Calculated properties

Compound & Symmetry & System & Functional & Remark & Result \\
\hline
hafnon (HfSiO$_{4}$) & - & silicon-hydrogen pair (Si$_{\mathrm{Hf}}$–H$_{\mathrm{i}}$), charge 0, spin 1/2, about C1 symmetry, nucleus: Hf with 8 O at 2.07 to 2.27 Å, 6.97 Å from the atom with the most spin & r2SCAN on HSE06 geometries & this charge is never the stable one; the isotropic part lacks core polarization & isotropic hyperfine coupling constant of ¹⁷⁷Hf 2.17 MHz; axial part (A∥ − A$_{iso}$)/2 of the ¹⁷⁷Hf hyperfine tensor 0.12 MHz \\
zincblende InP & F$\bar{4}$3m, no. 216 & aluminum interstitial (Al$_{\mathrm{i}}$), defect charge +2, spin moment 1 μ$_{B}$, phonon-electron scattering not included & HSE06 (partly with r2SCAN force constants) + T-matrix and Boltzmann transport & the same calculation in r2SCAN missed its lab check on dopants that give free carriers; the defect's scattering is probably a little low; leaves out scattering by the defect's spin or reorientation & lattice thermal conductivity at 300 K for a defect concentration of 1 × 10¹⁷ cm⁻³ 71.5 W/m-K; phononic thermal conductivity at 300 K with 1 × 10¹⁸ defects per cubic centimeter 69.5 W/m-K; κ$_{L}$ at 300 K with 1 × 10¹⁹ defects/cm³ 56.5 W/m-K; lattice heat conductivity for 1 × 10²⁰ defects per cubic centimetre at 300 K 29.5 W/m-K; phonon thermal conductivity at 300 K and a defect density of 1 × 10²¹ cm⁻³ 14.6 W/m-K \\
HCOOH* → CHOH* + O* step on an Ru(10$\bar{1}$5) slab with 2.4 Me-amd per nm² already adsorbed & - & 1.69 nm² cell, Me-amd: N,N'-dimethylacetamidinate & r2SCAN+rVV10//rev-vdW-DF2 & not checked against measurements & reaction energy E$_{rxn}$, non-interacting separate adsorbates -1.01 eV \\
amorphous Ga-Zn oxide (Ga:Zn = 1:5) & - & Zn atom (with a share of the trapped electrons; neighbours O at 1.97, 1.98 and 2.16 Å; nearest metal Zn at 2.48 Å; 1.66 Å from the defect) at an O vacancy holding one H (charge -1; as H on metal; the missing O was bonded to 4 Zn; nearest metals Zn at 1.6 Å, Zn at 1.7 Å, Zn at 1.7 Å, Zn at 2.2 Å and Zn at 3.5 Å) & LAK on r2SCAN geometries & such values missed their lab check; a learned potential made the glass; metals trap two of the electrons, and in HSE06 such forms are almost never as stable as charge +1 & C_Q(⁶⁷Zn) 20.4 MHz; η (EFG) 0.83 \\
m-ZrO$_{2}$ & - & chlorine-niobium pair (Cl$_{\mathrm{O}}$–Nb$_{\mathrm{Zr}}$), charge +1, spin 1/2, on the O site with 3 Zr at a mean 2.09 Å, about C1 symmetry, nucleus: Zr with 7 O at 2.05 to 2.26 Å, 3.48 Å from the atom with the most spin & r2SCAN on HSE06 geometries & hardly checked against measurements for such a metal; the isotropic part lacks core polarization; in a test radical the isotropic part was over 25% off the all-electron value & ⁹¹Zr dipolar hyperfine term T (A∥ = a$_{iso}$ + 2T) -0.49 MHz \\
amorphous In-Ga-Zn-O (In:Ga:Zn = 2:1:3) & - & O atom (bonded to 2 In and 2 Zn; 3.07 Å from the defect) at an O vacancy with one H 3.7 Å away (charge +1; as H on metal; the missing O was bonded to 3 In and 2 Zn; the metals nearest to the vacant site are Zn at 2.2 Å, In at 2.2 Å, In at 2.3 Å, In at 2.5 Å and Zn at 2.5 Å) & DFT (r2SCAN) & not checked against measurements; a learned potential made the glass; without the cell's charged background, about 0.2 eV higher per unit of positive charge; with the core hole its sign may differ & initial-state ΔBE(O 1s) vs. the O mean in the defect-free film 0.35 eV; initial-state O 1s core-level shift (CLS) from the same atom's binding energy in the pristine structure 0.19 eV \\
reaction Pt(CH3)3(Cp)* → Pt(CH3)3* + (Cp)* on Pt(111) & - & - & rev-vdW-DF2 & this method puts whole depositions too far uphill & reaction energy E$_{rxn}$, non-interacting separate adsorbates -2.43 eV \\
non-crystalline GeSe$_{2}$ & - & reaction Se-Se + HBr → Se-Br + H-Se of one molecule with one Se-Se bond, lowest obtained in a survey of bonds of the same type & r2SCAN+rVV10 & barely checked against measurements; a learned potential made the glass; probably about 0.2 eV too low, to judge by coupled cluster on molecules & transition state energy E$_{TS}$ (referenced to the free gas and pristine glass) 0.67 eV \\
wurtzite AlN & P63mc & Hf on Al's site, charge 0, spin 1/2, about Cs symmetry, nucleus: N with 3 Al at 1.87 to 1.90 Å and 1 Hf at 2.10 Å, 2.1 Å from the atom with the most spin & r2SCAN on HSE06 geometries & - & e²Qq/h (¹⁴N) -0.61 MHz; net unpaired spin inside the atomic Voronoi polyhedron 0.048 electrons \\
dissociation of adsorbed CCHCHC into 2 adsorbed CHC on Ir(100) & - & - & rev-vdW-DF2 & this method missed its lab check & activation energy (E$_{a}$) relative to the adsorbed reactant state 1.30 eV \\
monoclinic HfO$_{2}$ & P2$_{1}$/c, no. 14 & tungsten-vacancy pair (W$_{\mathrm{Hf}}$–V$_{\mathrm{O}}$), O site, CN = 3 (Hf), d$_{avg}$ = 2.08 Å, M = 2 μB (q = -2), 1 μB (q = -3) & HISS & the spin is unsure; such values missed their lab check & vertical absorption energy for exciting an electron from the defect at charge -3 to the conduction band 1.59 eV \\
reaction RhO(MeCp)* → RhO* + (MeCp)* on Rh(100) & - & - & harmonic transition-state theory on optB88-vdW//rev-vdW-DF2 & the same calculation in rev-vdW-DF2 missed its lab check on barriers; a bond is so stretched that an adsorbate may be little more than its pieces & log10 k$_{fwd}$ (s⁻¹) at 200 °C 6.1; log10 k$_{fwd}$ (s⁻¹) at 300 °C 7.2; log10 k$_{fwd}$ (s⁻¹) at 400 °C 8.0 \\
Cl/Si$_{0.5}$Ge$_{0.5}$(100)-(2×1) at a coverage of one Cl on each dimer atom & - & etch step (*Ge)GeCl3 + Cl2(g) → *GeCl + GeCl4(g) (Cl2 breaking the last Ge-Ge back bond; once the site has reacted with 2 Cl2), Ge site with initial bond lengths Ge–Cl 2.17, 2.17, 2.19 Å and Ge–Ge 2.57 Å, 2.57 Å bond cleaved, 1.22 nm² cell & r2SCAN+rVV10 & not checked against measurements; includes the strain of a crowded layer; may include the relief of strain in an etched pit; one random arrangement of the alloy & ΔE (separated reactants → separated products) -3.10 eV \\
amorphous Ga$_{2}$O$_{3}$ (a-Ga$_{2}$O$_{3}$) & - & Ga atom (bonded to 4 O; to 5 O without the defect; 2.89 Å from the defect) at an O vacancy holding two H (charge 0; as two H on metals; the missing O was bonded to 3 Ga; nearest metals Ga at 1.7 Å, Ga at 2.1 Å, Ga at 2.9 Å, Ga at 3.2 Å and Ga at 3.5 Å) & HSE06 on r2SCAN geometries & such values missed their lab check; a learned potential made the glass; the sign means little, as η is near 1 & C_Q(⁷¹Ga) 29.1 MHz \\
gas-phase abstraction by CH$_{3}$ from Co(acetylacetonate)2, giving Co(CH$_{3}$C(O)CHC(CH$_{2}$)O)(acetylacetonate) + CH$_{4}$ & - & acac: acetylacetonate & transition-state theory with Eckart tunneling on PW6B95-D3(BJ)//ωB97X-D3(BJ) & not checked against measurements & log10 of the high-pressure-limit rate constant (cm³ molecule⁻¹ s⁻¹) at 100 °C -16.0; log10 of the high-pressure-limit rate constant (cm³ molecule⁻¹ s⁻¹) at 200 °C -15.4; log10 of the high-pressure-limit rate constant (cm³ molecule⁻¹ s⁻¹) at 300 °C -14.9; log10 of the high-pressure-limit rate constant (cm³ molecule⁻¹ s⁻¹) at 400 °C -14.6 \\
BAs & F-43m & P on B's site at the B core of the 30° Shockley partial, Burgers vector 1/6⟨112⟩, line along ⟨110⟩, glide plane (111), core structure: glide set, with its core atoms paired along the line, one defect per 13.5 Å of line & HSE06 on r2SCAN geometries & the same calculation in r2SCAN missed its lab check in Si; includes the potential of a charged line, which depends on the cell & E$_{b}$ to the dislocation (E$_{b}$ > 0 attractive), E$_{F}$ − E$_{VBM}$ = 0.12 eV 1.69 eV; E$_{b}$ to the dislocation (E$_{b}$ > 0 attractive), E$_{F}$ − E$_{VBM}$ = 1.16 eV 1.81 eV \\
amorphous InZnO_x (In/Zn = 5/1) & - & O atom (bonded to 3 In at 2.04 to 2.09 Å), non-defective cell, melt-quench realization 5 & LAK on r2SCAN geometries & such values missed their lab check; a learned potential made the glass & C_Q (e²qQ/h) of ¹⁷O 4.80 MHz \\
Si2N2O & Cmc21 & Al on Si's site next to Al on Si's site, charge +1, spin 3/2, about C1 symmetry, nucleus: Si with 1 O at 1.61 Å and 3 N at 1.70 to 1.77 Å, 3.51 Å from the atom with the most spin & hybrid DFT (HSE06) & - & net unpaired spin inside the atomic Voronoi polyhedron -0.003 electrons; s-orbital spin population in the atom's PAW sphere -0.003 electrons; atomic p spin population ρ$_{p}$ (PAW sphere) -0.009 electrons; d-orbital spin population in the atom's PAW sphere 0.003 electrons \\
aqueous species Ru(C$_{3}$H$_{2}$O$_{4}$)$_{2}$(H$_{2}$O)$_{2}$²⁻ & - & octahedral, singlet, ligand bound by 4 carboxyl O; ligand, in any protonation state: malonate & ωB97M-V/SMD//B3LYP-D4 with no outer waters & - & smallest Ru–O_carboxyl WBI 0.32; largest Wiberg index of the Ru–O bonds to carboxyl donor atoms 0.35; Ru–O(H2O) WBI 0.24 \\
non-crystalline ZnSnO$_{3}$ & - & reaction Sn-O + HF → Sn-F + H-O of one molecule with one Sn-O bond, attack at Sn with 6 O nearest neighbors, breaking a typical 2.04 Å bond to O, which has 2 Sn and 1 Zn neighbors and bond angles of 127° and 128° with that bond & r2SCAN+rVV10 & a learned potential made the glass; other bonds change too; the molecule falls apart with no barrier; the attacked bond doesn't fully break; includes a lasting rearrangement of the glass & ΔZPE of reaction (vs. free molecule + bare glass) 0.12 eV \\
reaction MoHCp2* → MoCp2* + H* on Si-terminated Mo5Si3(110) & - & - & optB88-vdW//rev-vdW-DF2 & the same calculation in rev-vdW-DF2 missed its lab check & activation energy (E$_{a}$) relative to the adsorbed reactant state 0.60 eV \\
wurtzite ZnO & - & iron interstitial (Fe$_{\mathrm{i}}$), q = +3, S = 5/2, n$_{def}$ = 1×10²⁰ cm⁻³, without phonon–carrier scattering, orientational average & r2SCAN + T-matrix and Boltzmann transport & this method missed its lab check on dopants that give free carriers; the defect's scattering is probably a little low; leaves out scattering by the defect's spin or reorientation & phononic thermal conductivity k$_{ph}$ at 200 K 26.6 W/m-K; phononic thermal conductivity k$_{ph}$ at 400 K 16.3 W/m-K; phononic thermal conductivity k$_{ph}$ at 600 K 11.7 W/m-K \\
tetragonal ordered Mg$_{0.5}$Zn$_{0.5}$Se & P$\bar{4}$m2, no. 115 & hafnium substituting for magnesium (Hf$_{\mathrm{Mg}}$), chemically ordered alloy & G₀W₀@r2SCAN + r2SCAN+rVV10 relaxation energies & spin-orbit coupling matters here, and is left out; less sure for a partly filled d or f shell; the host's gap may be too narrow; not converged with the cell's size; not checked against measurements & ε(2+/+) − E$_{v}$ 2.37 eV; ε(+/0) − E$_{v}$ 3.00 eV \\
amorphous In-Ga-Zn-O (In:Ga:Zn = 1:3:6) & - & Zn atom (bonded to 4 O; 3.61 Å from the defect) at an O vacancy (charge 0; the missing O was bonded to 1 Ga and 2 Zn; nearest metals Zn at 1.3 Å, Ga at 1.6 Å, Ga at 2.8 Å, Zn at 2.9 Å and Zn at 3.4 Å) & DFT (r2SCAN) & such values missed their lab check; a learned potential made the glass & C_Q(⁶⁷Zn) -13.6 MHz; η (EFG) 0.48 \\
a single B adatom on Pd(111) & - & - & RPBE & the same calculation in r2SCAN+rVV10 missed its lab check on barriers; the slab's magnetism may be an artefact & adatom migration barrier for hopping in the most favorable direction 0.312 eV \\
amorphous Al2O3 on β-Ga2O3(-201) & - & Al atom (bonded to 4 O at 1.80 to 1.87 Å; 1.9 Å from the defect's centre; 2.6 Å into the amorphous Al2O3 from the interface) at an O vacancy (charge 0; 1.0 Å into the amorphous Al2O3 from the interface) in a stack & r2SCAN ΔSCF on HSE06 geometries & atoms' shifts narrowly missed their lab check; one small model of the interface; the glass has partly ordered; the frozen core made Al's shifts 12% off in test molecules & core-level shift (CLS) of Al 2p from its mean binding energy inside the pristine (defect-free) amorphous Al$_{2}$O$_{3}$ -0.49 eV \\
antiferroelectric ZrPbO$_{3}$ & - & rhenium substituting for lead (Re$_{\mathrm{Pb}}$), Wyckoff 4h site, 8 O neighbours at 2.73 Å on average, chemical potentials of the pure elements & hybrid DFT (HSE06) & a hybrid suits this metal reservoir poorly; not checked against measurements & energy of formation for net charge -2 with the electron chemical potential at the VBM 9.29 eV; energy of formation for net charge -3 with the electron chemical potential at the VBM 12.38 eV \\
bilayer of GaSe-type In2SSe (S-In-In-Se from the bottom) on GaSe-type In2SSe (Se-In-In-S from the bottom) midway between AbbA BccB and AbbA CaaC stacking & - & stacking notation starts at the bottom, capitals mark anions & rev-vdW-DF2 & not checked against measurements; sensitive to the choice of valence shells & relative stacking energy (AbbA BccB set to zero) 22.95 meV per unit cell; interlayer separation measured between the facing planes of atoms 3.046 Å \\
interstitial O near the interface of amorphous Al2O3 on amorphous InGaZnO4 & - & 4.4 Å into the amorphous InGaZnO4 from interface 1, bonded to 2 O at charge +2, bonded to 2 Ga + 1 Zn at charge -2 & hybrid DFT (HSE06) & one site in one model; includes a wider rearrangement of the stack; the defect moves or rebonds away from this site; not converged with the cell's size; this method missed its lab check & Hubbard U of the defect level, U_eff, with q = -1 as the middle charge state -0.41 eV \\
O/Al(110) at a coverage of 2.2 atoms/nm² & - & recoil ejection of AlO from the surface, outward-normal kick to the whole AlO group incl. shared ligands, 6 Al-Al, 1 Al-O and 2 O-Al bonds to the surface, Al 1.29 Å below the highest atom, 0.90 nm² cell, 0 K & r2SCAN molecular dynamics & not checked against measurements & estimated asymptotic outward kinetic energy of Al for an initial recoil energy of 8.59 eV 0.21 eV; estimated asymptotic outward kinetic energy of Al for an initial recoil energy of 9.062 eV 0.17 eV; kinetic energy left in the outward centre-of-mass motion of AlO once free of the surface, estimated for a recoil of 10.58 eV 2.14 eV \\
aqueous cleavage of the Al-N bond of Al(OH)$_{2}$(H$_{2}$O)-NHAl(OH)$_{2}$(H$_{2}$O) (a cluster model of AlN) by H$_{2}$O$_{2}$ (keeping its O-O bond) & - & extra explicit waters: 3, etchant: 1 M, path: new group binds to the metal first & DLPNO-CCSD(T)/CBS//B3LYP-D4 plus ωB97M-V/SMD solvation & this method missed its lab check; the metal has fewer neighbors than in many solids, so may react far more easily than its film; the metal may hold too few waters; ωB97M-V's barriers on metals are below measured ones; forms with a further bridge, which can be much lower, were left out & decadic logarithm of the Eyring–Polanyi rate per bond in s⁻¹ at 25 °C with etchant at 1 mol dm⁻³ 0.9 \\
NiAl & Pm-3m & rearranged defect that began as H on Al's site & RPBE & not checked against measurements; a host atom left its site as it relaxed & relative formation energy of H (most stable site = 0) under extreme Ni-rich conditions, at which a native defect forms at no energy cost 0.55 eV; relative formation energy of H (most stable site = 0) under extreme Al-rich conditions, at which a native defect forms at no energy cost 1.78 eV; relative formation energy of H (most stable site = 0) at chemical potentials midway between the two limits 1.00 eV \\